DFT results

[rev-vdW-DF2] bare TiN(100), ordered monolayer of the phosphonic acid C12H11O3P (R-PO(OH)2 → RPO3H* + ½ H2, R = biphenyl-4-yl), 3.74 molecules per nm², 1 per cell (remark: this kind of calculation missed its lab check; such changes were mostly too negative): work function shift relative to the uncoated surface = 0.16 eV
[DLPNO-CCSD(T)/CBS//B3LYP-D4 plus ωB97M-V/SMD solvation] reaction of Si(NH2)2(OH)-NHSiH3 (SiN cluster model) with liquid water to break the Si-N bond, 3 further explicit waters, in pure water, associative path (remark: this method missed its lab check; in ωB97M-V/SMD it lies below a neighboring minimum, so is no barrier from that side): TS2 free energy vs. free reactants (2 H transfers, 25 °C) = 62.7 kJ mol⁻¹, Gibbs free energy of the fourth transition state (H transfer) relative to the separated reactants at 25 °C = 34.8 kJ mol⁻¹
[transition-state theory on ωB97M-V//r2SCAN+rVV10] mono-H-terminated Si(100)-(2×1) (one H bonded to each dimer atom), etch step (*O)(*Si)(*SiH)SiH + HCl(g) → (*O)(*Si)SiHCl + *SiH2 (HCl breaking the Si-Si dimer bond; O inserted in one of its back bonds), 1.18 nm² cell (remark: r2SCAN+rVV10 missed its lab check on barriers): log10 of the rate per empty site in s⁻¹ for gas-phase reactant at 1 Torr crossing the barrier at 25 °C = -20.9, log10 of the rate per empty site in s⁻¹ for gas-phase reactant at 1 Torr crossing the barrier at 250 °C = -10.5, log10 of the rate per empty site in s⁻¹ for gas-phase reactant at 1 Torr crossing the barrier at 600 °C = -4.9, base-10 logarithm of the forward rate constant in s⁻¹ at 25 °C, with the adsorbed state as the initial state = -15.8, base-10 logarithm of the forward rate constant in s⁻¹ at 250 °C, with the adsorbed state as the initial state = -3.6, base-10 logarithm of the forward rate constant in s⁻¹ at 600 °C, with the adsorbed state as the initial state = 2.9
[LDA] Pca21-phase Hf0.5Zr0.5O2 with aluminum on 6.25% of its cation sites, 1.56% of its O sites vacant to compensate and a further 1.56% vacant without compensation, stress-free, one quasi-random Hf15Zr15Al2O62 cell, uniform polarization reversal with oxygen crossing the cation planes, through Pbcm (remark: not checked against measurements): polarization reversal barrier = 137.7 meV per formula unit, ΔE between final and initial polarization states, E_final − E_initial, with dopants kept on their original sites = 31.5 meV per formula unit, spontaneous polarization P_s (half the switched charge along c) = 69.9 μC/cm2